Computed values

At the GW (G₀W₀@LDA) level, HfGeO4 (hafnium germanate) in Cmmm, #65 shows a calculated minimum direct energy gap of 3.595 eV.

According to HSE06+D3, HfPt2S2Se4 in P3m1, #156 (at 1 GPa) has a calculated minimum direct energy gap of 1.461 eV.

According to DFT (PBEsol), LaHfPO6 in P312, #149 has a mean atomic volume of 12 Å³ per atom.

At the DFT (r2SCAN) level, Y3Sc2SiTe5 in C2/m (-0.8% biaxial strain in the (010) plane) shows an average DOS within approximately ±0.4 eV of the Fermi level of 0.293 states/eV per atom, a strain energy Es of 1.615 meV atom⁻¹ and an average in-plane stress (σxx + σyy)/2 (tensile > 0) of -1.144 GPa.

At the PET-OMat-S (machine-learned potential) level, MgTi3N in Pm-3m shows a speed of sound (longitudinal, polycrystalline) of 7.662 km/s, a transverse sound velocity vt of the polycrystalline aggregate of 4.312 km/s and an elastic Debye temperature θD of 582.2 K.

At the DFT (PBEsol) level, Al2TaNbO8 in Cm, #8 (-3% biaxial strain in the (100) plane, other dimensions held) shows a me* of 1.45 m_0.

At the PET-MAD-S 1.6 (machine-learned potential) level, In7Pb5 in Pmm2 (+2.25% biaxial strain in the (001) plane) shows a strain energy Es of 1.831 meV atom⁻¹ and an average in-plane stress (σxx + σyy)/2 (tensile > 0) of 0.491 GPa.

At the PET-OMAD-S (machine-learned potential) level, Nb3CAs in Cmcm, #63 shows a compression modulus of 186 GPa.